Crystal	Symmetry	System	Method	Remark	Result
the gas-phase dissociation SnMe3(CF3)⁻ → SnMe2(CF3)⁻ + CH3	-	-	ωB97M-V//ωB97X-D3(BJ)	not checked against measurements; the ion is at best metastable; a dipole-bound anion wouldn't show in this basis	dissociation energy at 0 K 0.56 eV
the gas-phase reaction InMe3 → InMe2 + Me	-	-	PBE0-D3(BJ)	-	In-C distance to the leaving ligand in the reactant 2.166 Å; total Wiberg-Mayer bond order to the leaving ligand 0.84; relaxed force constant of the bond that breaks 184 N/m; Bader charge on the leaving ligand in the reactant -0.41 e; electronic dissociation energy to unrelaxed fragments 306 kJ/mol
YAG (Y3Al5O12)	Ia-3d	Sn on Al's site, on the 16a site with 6 O neighbours at a mean 1.92 Å	DD-RSH-CAM	-	distance from the Sn atom to its nearest neighbour, O (charge +1) 2.02 Å; displacement of the Sn atom from the lattice site (charge +1) 0.00 Å; distance from the Sn atom to its nearest neighbour, O (charge -1) 2.30 Å; displacement of the Sn atom from the lattice site (charge -1) 0.01 Å
gas-phase ion-pair formation e⁻ + Zr(MeCp)2Me → Zr(MeCp)2⁺ + CH3⁻ + e⁻	-	-	PBE0-D3(BJ)//ωB97X-D3(BJ)	not checked against measurements	thermochemical threshold energy at 0 K 7.96 eV
gaseous NbH2	-	name: niobium dihydride	ωB97M-V//ωB97X-D3(BJ)	-	change in the anion's energy on relaxing from the neutral's geometry -0.06 eV
H_O (one H on an O site) in amorphous In-Ga-Zn oxide with In:Ga:Zn = 4:1:1	-	Zn–H–In bridge in charge state -1, Zn–H 1.64 Å, H–In 1.95 Å, min. H···O separation 2.35 Å	r²SCAN	a learned potential made the glass; this method's wavenumbers just missed their lab check	highest harmonic wavenumber of H 1676 cm-1; Bader charge of H -0.49 e
one Mg atom on free-standing pristine monolayer 1T-SnS2	-	-	rev-vdW-DF2 on r2SCAN+rVV10 geometries	the same calculation in r2SCAN+rVV10 missed its lab check	binding energy (at its deepest site, against the free atom, positive if bound) 2.14 eV
amorphous HfO2 surface with an OH density of 6.7 nm⁻²	-	reaction O-H* + MoO2Cl2 → O-MoO2Cl* + HCl (first ligand exchange), surface cell area 1.19 nm²	r2SCAN+rVV10	one patch of a glass that a learned potential made; other bonds change too	length of the new Mo-O bond in the product 1.80 Å
amorphous SiOCN with 11% H (modelled as Si40O40N18C10H14)	-	reaction Si-N + NH3 → Si-NH2 + H-N of one molecule with one Si-N bond, at one 1.77 Å bond picked as typical, with the attacked Si bonded to 1 O, 2 N and 1 C, and the leaving N to 3 Si at angles of 107° and 122° to the bond	rev-vdW-DF2 on r2SCAN+rVV10 geometries	barely checked against measurements; the glass is a bond-switching model; probably about 0.2 eV too low, to judge by coupled cluster on molecules; leaves out any barrier to the bond's final parting	transition-state energy (relative to the free gas and the empty glass) 3.46 eV
Sc(C2H5)Br2* + H* -> ScBr2* + C2H6* on Al/Sc-terminated Al3Sc (111)	-	-	RPBE//rev-vdW-DF2	this method puts whole depositions too far uphill	reaction energy (each species adsorbed separately) -0.35 eV
4H-SiC	P63mc	O on C's site next to interstitial H, 4H polytype, charge 0, spin 1/2, on the quasi-cubic site of C, about C1 symmetry, nucleus: Si with 4 C at 1.88 to 1.89 Å, 3.05 Å from the atom with the most spin	HSE06	this charge is never the stable one	net spin on the atom (in its Voronoi cell) 0.011 electrons; net s spin on the atom (in its PAW sphere) 0.003 electrons; net p spin on the atom (in its PAW sphere) 0.002 electrons; net d spin on the atom (in its PAW sphere) 0.001 electrons
melt-quenched amorphous InGaZnO4 (quench rate 270 K/ps)	-	Zn atom (bonded to 4 O; 3.81 Å from the defect) at interstitial H (charge -1; as H on metal; nearest metals Zn at 1.7 Å, In at 1.8 Å, Zn at 2.9 Å, Ga at 3.2 Å and In at 3.4 Å)	LAK on r2SCAN geometries	such values missed their lab check; a learned potential made the glass; usually not the lowest form at this charge; includes a lasting rearrangement of the glass	quadrupole coupling C_Q of ⁶⁷Zn -18.9 MHz
otherwise H-terminated Si(001)-2×1	-	band of the symmetric Si-H stretch of SiH3 bonded to Si (one mode per cell) at the reacting site after the step Si2H6(g) → SiH3* + SiH3* (at the two atoms of one dimer (bare Si and bare Ge)), 2.4 nm² supercell	rev-vdW-DF2	not checked against measurements; the product may have lower forms	infrared intensity (per cell, field normal to the surface) 12 km/mol
[Bi(H2O)8]^3+ + C6H4O2^2- = [Bi(C6H4O2)(H2O)3]^+ + 5 H2O (aqueous)	-	ligand, in any protonation state: catecholate	LC-ωPBE-D3(BJ)/SMD//B3LYP-D4 with no outer waters	the same calculation in ωB97M-V/SMD missed its lab check; the method's mean absolute error on like measurements is 8.8 log units	log10 of the binding constant at 25 °C 45.8
wurtzite-structure GaN with 16.7% of its cation sites occupied by Gd	-	(0001) film, -3% biaxial strain, one Ga40Gd8N48 SQS	r²SCAN	not checked against measurements	static permittivity perpendicular to c (at fixed strain) 10.45; static permittivity along c (at fixed strain) 12.03
ferroelectric NbLiO3	-	Mo dopant on a Li site (MoLi)	r²SCAN	-	Bader charge of the Mo atom (defect charge +5) 2.90 e; Bader charge of the Mo atom (defect charge +4) 2.63 e; Bader charge of the Mo atom (defect charge +3) 2.33 e; Bader charge of the Mo atom (defect charge +2) 2.01 e; Bader charge of the Mo atom (defect charge +1) 1.82 e; Bader charge of the Mo atom (defect charge -1) 1.47 e